Computed values

Task: estimate the r²SCAN+U result for BeFe2O4 in Fd-3m.
Answer: density 4.68 g/cm³ and energy above competing phases 164 meV/atom

Q: What does r²SCAN+rVV10 give for manganese(III) oxychloride in Pmmn?
A: The density is 3.67 g/cm³, the energy above competing phases is 80 meV/atom, the cohesive energy is 4.33 eV/atom and the states at Fermi level is 0.29 per eV per atom.

Task: estimate the r²SCAN+U result for rubidium hexafluorocobaltate(III) in C2/m.
Answer: density 3.86 g/cm³ and energy above competing phases 20 meV/atom

Task: estimate the DFT-r2SCAN result for Na2AgSn2 in I41/a.
Answer: density 5.45 g/cm³, energy above competing phases 81 meV/atom, cohesive energy 2.44 eV/atom and states at Fermi level 0.27 per eV per atom

Task: estimate the r²SCAN+U+rVV10 result for MnCl2 in I-42d.
Answer: density 2.66 g/cm³ and energy above competing phases 100 meV/atom
Measurements on MnCl2 (scacchite, R-3m) find a density of 2.977 g/cm³ (given as specific gravity).

Q: What does r²SCAN+rVV10 give for Rb2KTlTe4 in P-6m2?
A: The density is 4.47 g/cm³, the energy above competing phases is 46 meV/atom and the cohesive energy is 2.66 eV/atom.

Task: estimate the DFT-r2SCAN result for Cs3InH6 in C2/m.
Answer: density 3.91 g/cm³ and cohesive energy 2.03 eV/atom

Q: What does DFT-r2SCAN give for Ba2Pd4Ag3In3 in Pmm2?
A: The density is 8.37 g/cm³, the cohesive energy is 3.50 eV/atom and the states at Fermi level is 0.56 per eV per atom.

Q: What does DFT-r2SCAN give for RbEr(SO4)2 in R32?
A: The density is 4.00 g/cm³ and the energy above competing phases is 31 meV/atom.

Q: What does r²SCAN+rVV10 give for NaCr2O4 in P21/m?
A: The density is 3.96 g/cm³, the energy above competing phases is 52 meV/atom, the cohesive energy is 5.13 eV/atom and the states at Fermi level is 0.52 per eV per atom.

Q: What does r²SCAN+U give for chromium(III) arsenite in Pnma?
A: The density is 5.50 g/cm³ and the energy above competing phases is 140 meV/atom.

Task: estimate the r²SCAN+U result for LiV2O4 in Fd-3m.
Answer: density 4.11 g/cm³, energy above competing phases 25 meV/atom and states at Fermi level 0.07 per eV per atom

Task: estimate the DFT-r2SCAN result for BaCuGe3 in I4mm.
Answer: density 6.56 g/cm³, cohesive energy 3.88 eV/atom and states at Fermi level 0.19 per eV per atom

Q: What does DFT-r2SCAN give for Na2Fe3O6 in P-1?
A: The density is 4.11 g/cm³, the energy above competing phases is 46 meV/atom and the cohesive energy is 4.68 eV/atom.

Q: What does r²SCAN+U give for RbCuFeF7 in C2?
A: The density is 4.04 g/cm³ and the energy above competing phases is -2 meV/atom.

Task: estimate the DFT-r2SCAN result for Ce3B10C4 in Amm2.
Answer: density 5.21 g/cm³, energy above competing phases 57 meV/atom, cohesive energy 6.62 eV/atom and states at Fermi level 0.41 per eV per atom

Task: estimate the DFT-PBE result for UCo3B2 in P6/mmm.
Answer: density 11.25 g/cm³, energy above competing phases -38 meV/atom, cohesive energy 6.08 eV/atom and states at Fermi level 0.99 per eV per atom

Task: estimate the DFT-r2SCAN result for SrCaAl in Pnma.
Answer: density 2.45 g/cm³, energy above competing phases 48 meV/atom, cohesive energy 2.64 eV/atom and states at Fermi level 0.73 per eV per atom

Q: What does DFT-r2SCAN give for ScAl3O6 in R32?
A: The density is 3.98 g/cm³, the energy above competing phases is 60 meV/atom and the cohesive energy is 6.57 eV/atom.

Q: What does DFT-r2SCAN give for fcc lanthanum trihydride?
A: The density is 5.45 g/cm³, the energy above competing phases is -29 meV/atom and the cohesive energy is 3.41 eV/atom.
Experiment gives it a density of 5.26 g/cm³.

Task: estimate the DFT-PBE result for ZrSi2 in Pnma.
Answer: density 4.79 g/cm³, energy above competing phases 59 meV/atom, cohesive energy 5.71 eV/atom and states at Fermi level 0.14 per eV per atom
Measurements on ZrSi2 (orthorhombic, Cmcm) find a density of 4880 kg/m³.

Task: estimate the DFT-PBE result for LiF5 in R3m.
Answer: density 1.91 g/cm³, energy above competing phases 9 meV/atom and cohesive energy 2.21 eV/atom

Q: What does DFT-r2SCAN give for LiNi2Ga in Fm-3m?
A: The density is 7.23 g/cm³, the cohesive energy is 3.74 eV/atom and the states at Fermi level is 0.344 per eV per atom.

Task: estimate the DFT-r2SCAN result for Li2CaAmH6 in Fm-3m.
Answer: density 5.15 g/cm³, energy above competing phases 29 meV/atom, cohesive energy 2.69 eV/atom and states at Fermi level 0.04 per eV per atom

Task: estimate the DFT-r2SCAN result for Hf3Nb2Ga4 in P63/mcm.
Answer: density 10.45 g/cm³, energy above competing phases 28 meV/atom, cohesive energy 5.33 eV/atom and states at Fermi level 0.55 per eV per atom

Q: What does DFT-PBEsol give for CdPoO3 in R3c?
A: The density is 8.38 g/cm³.

Task: estimate the DFT-r2SCAN result for Ru4B5P in P-6m2.
Answer: density 8.11 g/cm³ and states at Fermi level 0.421 per eV per atom

Q: What does r²SCAN+rVV10 give for Hf5Sn2Se12 in C2/m?
A: The density is 6.54 g/cm³, the energy above competing phases is 30 meV/atom and the cohesive energy is 5.12 eV/atom.

Task: estimate the optB86b-vdW result for SnBr2 in Pnma.
Answer: density 5.09 g/cm³ and energy above competing phases 5 meV/atom
Experiment gives it a density of 4.923 g/cm³.

Q: What does DFT-r2SCAN give for RaSr2WO6 in R3m?
A: The density is 7.04 g/cm³, the energy above competing phases is 71 meV/atom and the cohesive energy is 5.90 eV/atom.

Task: estimate the r²SCAN+U result for NiMnF4 in C2/c.
Answer: density 4.60 g/cm³ and energy above competing phases 81 meV/atom

Task: estimate the DFT-r2SCAN result for Cr(IO3)3 in P63.
Answer: density 5.01 g/cm³, energy above competing phases -26 meV/atom and cohesive energy 3.22 eV/atom